Simulation summary

compound & symmetry & method & remark & formation energy referenced to the R-3 phases of MgTiO3 and GeTiO3 [meV atom⁻¹] \\
\hline
MgGeTi2O6 & R3, no. 146 & PBEsol & doubtful: the cell and its end members may not have kept one structure & 68.28 \\